{"compound": "HfV2N", "space_group": "#129", "method": "SevenNet-l3i5 (machine-learned potential)", "ΔEf [eV/atom]": -0.80}
{"compound": "CsNaSn2Cl6", "space_group": "#146", "method": "DFT-r2SCAN", "lowest zone-centre optic mode frequency (negative when imaginary) [cm⁻¹]": 42.73, "relative permittivity εr (electronic contribution, averaged over directions)": 3.137, "n_avg (long-wavelength limit, mean over directions)": 1.771, "optical anisotropy Δn (ne − no)": -0.027}
{"compound": "Ag2ZnSiO4", "space_group": "#7", "system": "+1% uniaxial deformation along [001]", "method": "WC", "strain energy [meV per atom]": 0.168, "tension-positive uniaxial stress [GPa]": 0.399}
{"compound": "NbMoSe2Te2", "space_group": "#156", "method": "HSE12s", "maximum site-projected spin moment [Bohr magnetons]": 0.683}
{"compound": "MgMo2O4", "space_group": "#227", "method": "PBEsol+DMFT", "largest long-lived d-shell local moment in the paramagnetic state [Bohr magnetons]": 0.448, "maximum equal-time d-shell moment [Bohr magnetons]": 1.779}
{"compound": "RbMgTlF4", "space_group": "I4mm", "system": "+2.4% biaxial strain in the (001) plane", "method": "r2SCAN+D4", "volume per atom [Å^3/atom]": 16.6}
{"compound": "Cr2InGaO6", "space_group": "#6", "method": "BEEF-vdW", "remark": "doubtful: the gap is so narrow that the bands may be crossed or inverted", "computed energy gap [eV]": 0.11}
{"compound": "K3SeO4H", "space_group": "P-43m", "method": "MACE-MPA-0 (machine-learned potential)", "ΔEf [eV/atom]": -1.26}